First-principles data

the Nb4 Si3 W1 (101) surface (I4/mcm) (11.2 Å thick film) was studied in HISS, where its work function equals 4.03 eV.
The (001) surface of PtNi2 (Cmcm) (9.2 Å film) was studied in optB88-vdW, where its work function equals 5.01 eV.